{"formula": "TiSiO4 (titanium orthosilicate)", "sg": "Cc, #9", "xc": "DFT (PBEsol)", "mean clamped-ion dielectric constant": 2.598, "direction-averaged n(0)": 1.612}
{"formula": "ScBiAl2O6", "sg": "I-42m, #121", "xc": "MACE-MPA-0 (machine-learned potential)", "ΔE_f [eV/atom]": -2.70}
{"formula": "Ga4As3Bi", "sg": "Pmm2, #25", "xc": "RPBE", "mean atomic volume [Å3/atom]": 27.4}
{"formula": "GeSi2O6", "sg": "C222, #21", "case": "+1.6% biaxial strain in the (001) plane", "xc": "rigid-ion Morse (force field)", "energy difference ΔE with respect to the unstrained lattice [meV/atom]": 3.062, "avg. in-plane stress (+ = tension) [GPa]": 2.048}